Computed values

At the HSE06 hybrid DFT level, FeThPN (space group P4/nmm, tetragonal) shows a computed smallest valence-to-conduction band separation at the same k-point of 0.94 eV.